DFT results

Crystal	Symmetry	Functional	Result
Sr2Cu2Ga3	C2/m	DFT-r2SCAN	mean Bader basin volume (Sr) 20.5 Å³; mean Bader basin volume (Cu) 18.8 Å³; mean Bader basin volume (Ga) 22.9 Å³
Hf$_{3}$Ir$_{5}$B$_{2}$	P4/mbm	DFT-r2SCAN	mean Bader basin volume (Hf) 11.8 Å³; mean Bader basin volume (Ir) 18.8 Å³; mean Bader basin volume (B) 7.3 Å³
Ag2CdSiSe4	I-42m	r²SCAN+rVV10	mean Bader basin volume (Ag) 23.3 Å³; mean Bader basin volume (Cd) 22.1 Å³; mean Bader basin volume (Si) 8.9 Å³; mean Bader basin volume (Se) 31.2 Å³
Fe$_{3}$Co$_{2}$	P4/mmm	DFT-r2SCAN	mean Bader basin volume (Fe) 11.2 Å³; mean Bader basin volume (Co) 11.9 Å³
TiSnS$_{3}$	Pnma	r²SCAN+rVV10	mean Bader basin volume (Ti) 8.9 Å³; mean Bader basin volume (Sn) 22.4 Å³; mean Bader basin volume (S) 25.3 Å³
Sr$_{2}$Pb$_{2}$EuCu$_{3}$O$_{8}$	P4/mmm	r²SCAN+U	mean Bader basin volume (Sr) 16.4 Å³; mean Bader basin volume (Pb) 22.3 Å³; mean Bader basin volume (Eu) 14.1 Å³; mean Bader basin volume (Cu) 11.5 Å³; mean Bader basin volume (O) 13.2 Å³
MgIr$_{2}$Al$_{2}$	P4/mbm	DFT-r2SCAN	mean Bader basin volume (Mg) 6.2 Å³; mean Bader basin volume (Ir) 29.3 Å³; mean Bader basin volume (Al) 5.4 Å³
Sr$_{2}$CuIn$_{8}$	P4/mmm	DFT-r2SCAN	mean Bader basin volume (Sr) 18.9 Å³; mean Bader basin volume (Cu) 17.4 Å³; mean Bader basin volume (In) 28.8 Å³
Y$_{2}$MgHfN	P4/mmm	DFT-r2SCAN	mean Bader basin volume (Y) 19.0 Å³; mean Bader basin volume (Mg) 17.0 Å³; mean Bader basin volume (Hf) 36.4 Å³; mean Bader basin volume (N) 15.0 Å³
CrI$_{2}$Br	C2/m	r²SCAN+U+rVV10	mean Bader basin volume (Cr) 11.1 Å³; mean Bader basin volume (I) 41.6 Å³; mean Bader basin volume (Br) 34.9 Å³
BaCuTiSe3	Cmcm	DFT-r2SCAN	mean Bader basin volume (Ba) 26.0 Å³; mean Bader basin volume (Cu) 13.3 Å³; mean Bader basin volume (Ti) 11.3 Å³; mean Bader basin volume (Se) 29.7 Å³
Sc3ZnGa2	P-3m1	DFT-r2SCAN	mean Bader basin volume (Sc) 12.2 Å³; mean Bader basin volume (Zn) 22.6 Å³; mean Bader basin volume (Ga) 25.9 Å³
La$_{4}$SbAs$_{2}$S	Imma	r²SCAN+rVV10	mean Bader basin volume (La) 23.4 Å³; mean Bader basin volume (Sb) 41.4 Å³; mean Bader basin volume (As) 35.6 Å³; mean Bader basin volume (S) 32.1 Å³
Mn$_{2}$P$_{3}$O$_{10}$	P-1	r²SCAN+U	mean Bader basin volume (Mn) 10.4 Å³; mean Bader basin volume (P) 2.8 Å³; mean Bader basin volume (O) 16.2 Å³
BaAg$_{5}$Ga$_{7}$	Imm2	DFT-r2SCAN	mean Bader basin volume (Ba) 25.4 Å³; mean Bader basin volume (Ag) 19.2 Å³; mean Bader basin volume (Ga) 18.4 Å³
Rb$_{2}$Zr(IO$_{3}$)$_{6}$	R-3	DFT-r2SCAN	mean Bader basin volume (Rb) 25.5 Å³; mean Bader basin volume (Zr) 10.1 Å³; mean Bader basin volume (I) 17.1 Å³; mean Bader basin volume (O) 16.1 Å³
Gd8CrTe13Cl	Cmc21	r²SCAN+rVV10	mean Bader basin volume (Gd) 18.5 Å³; mean Bader basin volume (Cr) 12.2 Å³; mean Bader basin volume (Te) 37.0 Å³; mean Bader basin volume (Cl) 23.4 Å³
Tl$_{2}$PbHfCl$_{8}$	P2/m	r²SCAN+rVV10	mean Bader basin volume (Tl) 32.5 Å³; mean Bader basin volume (Pb) 25.2 Å³; mean Bader basin volume (Hf) 11.5 Å³; mean Bader basin volume (Cl) 32.9 Å³
LaPdCu$_{2}$	Cmcm	DFT-r2SCAN	mean Bader basin volume (La) 20.8 Å³; mean Bader basin volume (Pd) 20.9 Å³; mean Bader basin volume (Cu) 16.1 Å³
RbAgSbCl$_{6}$	P312	r²SCAN+rVV10	mean Bader basin volume (Rb) 28.9 Å³; mean Bader basin volume (Ag) 19.6 Å³; mean Bader basin volume (Sb) 15.5 Å³; mean Bader basin volume (Cl) 33.7 Å³
FrV(PO$_{4}$)$_{2}$	C2/m	r²SCAN+U	mean Bader basin volume (Fr) 41.1 Å³; mean Bader basin volume (V) 6.1 Å³; mean Bader basin volume (P) 2.9 Å³; mean Bader basin volume (O) 15.9 Å³
Y$_{5}$Al$_{4}$	C2/m	DFT-r2SCAN	mean Bader basin volume (Y) 19.7 Å³; mean Bader basin volume (Al) 34.4 Å³
TaIrCuAl	F-43m	DFT-r2SCAN	mean Bader basin volume (Ta) 13.1 Å³; mean Bader basin volume (Ir) 25.8 Å³; mean Bader basin volume (Cu) 13.1 Å³; mean Bader basin volume (Al) 6.3 Å³
MoP$_{2}$O$_{6}$(P$_{2}$O$_{7}$)	P2$_{1}$2$_{1}$2$_{1}$	DFT-r2SCAN	mean Bader basin volume (Mo) 8.4 Å³; mean Bader basin volume (P) 3.0 Å³; mean Bader basin volume (O) 16.1 Å³
ordered In$_{1.5}$Ga$_{0.5}$Sn	Cmmm	DFT-r2SCAN	mean Bader basin volume (In) 26.8 Å³; mean Bader basin volume (Ga) 20.5 Å³; mean Bader basin volume (Sn) 29.8 Å³
FeIr$_{3}$Al$_{2}$	P4/mmm	DFT-r2SCAN	mean Bader basin volume (Fe) 9.3 Å³; mean Bader basin volume (Ir) 21.1 Å³; mean Bader basin volume (Al) 4.2 Å³
Sc$_{6}$SiTe$_{3}$S$_{2}$	C2/m	DFT-r2SCAN	mean Bader basin volume (Sc) 11.8 Å³; mean Bader basin volume (Si) 30.7 Å³; mean Bader basin volume (Te) 36.1 Å³; mean Bader basin volume (S) 26.6 Å³
BaCu$_{2}$Ge$_{3}$O$_{9}$·H$_{2}$O	Cmcm	r²SCAN+U	mean Bader basin volume (Ba) 24.7 Å³; mean Bader basin volume (Cu) 9.6 Å³; mean Bader basin volume (Ge) 7.2 Å³; mean Bader basin volume (O) 14.0 Å³; mean Bader basin volume (H) 2.0 Å³
C$_{4}$H$_{9}$B$_{5}$La$_{2}$O$_{15}$	Cc	r²SCAN+rVV10	mean Bader basin volume (La) 18.2 Å³; mean Bader basin volume (H) 5.1 Å³; mean Bader basin volume (B) 1.3 Å³; mean Bader basin volume (C) 7.9 Å³; mean Bader basin volume (O) 14.7 Å³
Rb$_{2}$Pd$_{3}$P$_{2}$	C2	r²SCAN+rVV10	mean Bader basin volume (Rb) 28.6 Å³; mean Bader basin volume (Pd) 23.0 Å³; mean Bader basin volume (P) 24.9 Å³
La$_{5}$Ni$_{2}$Zn	I4/mcm	DFT-r2SCAN	mean Bader basin volume (La) 27.4 Å³; mean Bader basin volume (Ni) 23.7 Å³; mean Bader basin volume (Zn) 31.6 Å³
SrPtAgAl5	Imm2	DFT-r2SCAN	mean Bader basin volume (Sr) 18.9 Å³; mean Bader basin volume (Pt) 38.9 Å³; mean Bader basin volume (Ag) 31.6 Å³; mean Bader basin volume (Al) 13.0 Å³